{"compound": "tetragonal YB₂C₂", "space_group": "I4/mcm", "method": "DFT-LDA", "density of states within about 0.2 eV of the Fermi energy [states/eV per atom]": 0.169}
{"compound": "monoclinic Zn₃MgS₂Te₂", "space_group": "C2", "system": "uniaxial [100] strain of +1.6%, laterally clamped", "method": "GW (G₀W₀@r²SCAN)", "theoretical bandgap energy [eV]": 2.91}
{"compound": "monoclinic GaSeI", "space_group": "C2/m", "method": "DD-r²SCANH", "theoretical smallest valence-to-conduction band gap at the same k-point [eV]": 2.756}
{"compound": "Nb6RhGa", "space_group": "Pm-3", "method": "r2SCAN meta-GGA", "formation enthalpy [eV atom⁻¹]": -0.29}
{"compound": "tetragonal Mo₅Nb", "space_group": "P4/mmm", "method": "PET-MAD-S 1.6 (machine-learned potential)", "bulk modulus B [GPa]": 168}
{"compound": "cubic GaOsMoLi", "space_group": "F-43m", "system": "lattice fixed to that of LiMoOsAl", "method": "mBEEF", "density of states within about 0.2 eV of the Fermi energy [states/eV per atom]": 0.100}
{"compound": "monoclinic HfSn₂SiO₈", "space_group": "C2/m", "method": "DFT (PBEsol)", "cell volume per atom [Å^3/atom]": 11.0}
{"compound": "monoclinic Y₅Si₂O₁₂", "space_group": "C2/m", "method": "MACE-MPA-0 (machine-learned potential)", "Hill shear modulus [GPa]": 68.70, "VRH Young's modulus [GPa]": 179.1, "Poisson's ratio (Voigt–Reuss–Hill average)": 0.303, "polycrystalline P-wave velocity [km s⁻¹]": 7.141, "aggregate shear-wave velocity VS [km s⁻¹]": 3.793, "Debye temperature (elastic) [K]": 541.2}
{"compound": "orthorhombic Al₂GaBAs₄", "space_group": "Amm2", "method": "GFN1-xTB (tight binding)", "Hill shear modulus [GPa]": 32.74, "VRH Young's modulus [GPa]": 85.87, "Poisson's ratio (Voigt–Reuss–Hill average)": 0.311, "empirical-model Hv [GPa]": 4.943, "polycrystalline P-wave velocity [km s⁻¹]": 5.149, "aggregate shear-wave velocity VS [km s⁻¹]": 2.694}
{"compound": "tetragonal SnInRu₂", "space_group": "P4/mmm", "method": "HSE06 hybrid DFT", "cell volume per atom [Å^3/atom]": 16.1}
{"compound": "NbAuAl2", "space_group": "P4/mmm", "system": "+2% biaxial strain in the (100) plane, other dimensions held", "method": "HSE06 hybrid DFT", "remark": "without LO-TO splitting", "maximum zone-center phonon frequency (no LO-TO splitting) [cm^-1]": 307}
{"compound": "FeCo2Pb", "space_group": "Fm-3m", "method": "r2SCAN meta-GGA", "remark": "without LO-TO splitting", "maximum zone-center phonon frequency (no LO-TO splitting) [cm^-1]": 199}